We ran HSE on LaRh<sub>2</sub>In<sub>2</sub>B in P4/mmm and found that its heat of formation is -0.7 eV/atom. When Mg<sub>2</sub>Sc<sub>2</sub>Ir<sub>4</sub>B in I4/mmm is calculated with MGGAC, the N(E) within ~0.2 eV of E<sub>F</sub> is 0.245 states/eV per atom.